compound & case & method & remark & result \\
\hline
gas-phase reaction Al(OEt)3 + H2O → Al(OH)(OEt)2 + EtOH & - & r²SCAN-D4//PBE0-D3(BJ) & not checked against measurements & heat of reaction at 298 K (ΔH, negative if exothermic) -1.1 kJ/mol \\
gas-phase reaction HfCl3(OtBu) → HfCl3(OH) + Me2C=CH2 & - & CCSD(T)//PBE0-D3(BJ) & not checked against measurements & heat of reaction at 298 K (ΔH, negative if exothermic) 84.3 kJ/mol \\
the gas-phase abstraction Ir(MeCp)(cod) + CH3 → Ir(cyclo[CH2CH2CHCHCH2CHCHCH])(MeCp) + CH4 & cod: 1,5-cyclooctadiene & ωB97M-V//ωB97X-D3(BJ) & this method missed its lab check on transition metals' reaction enthalpies & heat of reaction ΔH at 298 K -54.4 kJ/mol; Gibbs free energy of reaction at 100 °C and 1 bar -55.3 kJ/mol; Gibbs free energy of reaction at 200 °C and 1 bar -55.5 kJ/mol; Gibbs free energy of reaction at 300 °C and 1 bar -55.6 kJ/mol; Gibbs free energy of reaction at 400 °C and 1 bar -55.6 kJ/mol \\
gas-phase reaction Hf(CH3O)3Cp + cyclo[CH2SiH2CH2SiH2] → Hf(CH2SiH2CH2SiH2(cyclo[CHCHCHCHCH]))(CH3O)3 & second reactant: a molecular model of a carbosilane ring of two Si; surface modeled: a low-k organosilicate & PW6B95-D3(BJ)//ωB97X-D3(BJ) & not checked against measurements & heat of reaction ΔH at 298 K 40.3 kJ/mol \\
gas-phase reaction Ru(chd)(CO)2 + HOSiH2OSiH2OH → RuH(OSiH2OSiH2OH)(chd)(CO)2 & second reactant: a molecular model of a pair of neighbouring silanols; surface modeled: silica; chd: 1,3-cyclohexadiene & ωB97M-V//ωB97X-D3(BJ) & not checked against measurements; the new group bends back onto the metal, which a surface may not allow & heat of reaction ΔH at 298 K -51.0 kJ/mol; Gibbs free energy of reaction at 100 °C and 1 bar 25.8 kJ/mol; Gibbs free energy of reaction at 200 °C and 1 bar 46.7 kJ/mol; Gibbs free energy of reaction at 300 °C and 1 bar 67.6 kJ/mol; Gibbs free energy of reaction at 400 °C and 1 bar 88.4 kJ/mol \\
gas-phase reaction CHCF → CCF + H & - & CCSD(T)//PBE0-D3(BJ) & a large T1 diagnostic; the program warned about an electronic state & ΔH$_{rxn}$ at 298 K 557.9 kJ/mol \\
the gas-phase reaction Pt(iPr-amd)2 + H2O → Pt(OH)(iPr-amd) + HiPr-amd & iPr-amd: N,N'-diisopropylacetamidinato & r²SCAN-D4//PBE0-D3(BJ) & not checked against measurements & heat of reaction at 298 K (ΔH, negative if exothermic) 115.2 kJ/mol \\
the gas-phase ligand exchange Rh(CH2CHCH2)3 + Si2H6 → RhH(CH2CHCH2)2 + CH2CHCH2SiH2SiH3 & - & PBE0-D3(BJ)//ωB97X-D3(BJ) & not checked against measurements & heat of reaction ΔH at 298 K 21.5 kJ/mol \\